DFT results

1. NbIrP [P-62m]: HSE06 heat of formation -0.94 eV per atom
2. Pb3ZnSeTe3 [#6]: MACE-MPA-0 (machine-learned potential) heat of formation -0.38 eV per atom
3. In3AlP3Sb [#160]: PET-OMAD-S (machine-learned potential) heat of formation -0.20 eV per atom
4. SnGeSi2O8 [Immm]: MS2 heat of formation -2.25 eV per atom
5. In3GaPAs3 [#38]: PET-OMat-S (machine-learned potential) heat of formation -0.23 eV per atom
6. Mg2LaTaSe6 [#148]: optB86b-vdW (remark: doubtful: it includes the strain energy of another functional's geometry) heat of formation -1.14 eV per atom
7. ZnSiS3 [#148]: r2SCAN+D3(BJ) heat of formation -0.73 eV per atom
8. Zn4CdS3Te2 [#1]: r2SCAN heat of formation -0.76 eV per atom
9. InGa3AsBi3 [#38]: BEEF-vdW heat of formation -0.04 eV per atom
10. Mg4Mn4SnSi2Ge [#107]: SCAN (remark: doubtful: it includes the strain energy of another functional's geometry) heat of formation -0.20 eV per atom
11. TaNbO2I4 [#8]: LDA (remark: doubtful: it includes the strain energy of another functional's geometry) heat of formation -1.70 eV per atom
12. HfTiWPd [#99]: SOGGA11 heat of formation -0.36 eV per atom
13. Lu2CuAl3 [#156]: HSE06 heat of formation -0.47 eV per atom
14. LiScS2 [#164]: rSCAN heat of formation -2.03 eV per atom
15. Zr2TiCu [#123]: r2SCAN heat of formation -0.07 eV per atom
16. RbNa2CuO2 [#139]: GAM (remark: doubtful: it relaxed to a cell whose proportions differ from the given one's by over 8%) heat of formation -0.90 eV per atom
17. CoNiAgIr [#25]: r2SCAN heat of formation 0.32 eV per atom
18. Ag4PbSiS6 [Cm]: MACE-MPA-0 (machine-learned potential) heat of formation -0.23 eV per atom
19. Mg3ZnSi4O12 [#5]: r2SCAN heat of formation -2.86 eV per atom
20. LiCaAs [#129]: WC heat of formation -0.75 eV per atom
21. WFe2 [#227]: optB86b-vdW heat of formation -0.04 eV per atom
22. CaSn2Br6 [#166]: r2SCAN+rVV10 heat of formation -1.49 eV per atom
23. RbAg2AuS2 [#12]: LDA (remark: doubtful: it includes the strain energy of another functional's geometry) heat of formation -0.41 eV per atom
24. In4AlGaP4Sb2 [P1]: r2SCAN+SOC (remark: doubtful: it includes the strain energy of another functional's geometry) heat of formation -0.34 eV per atom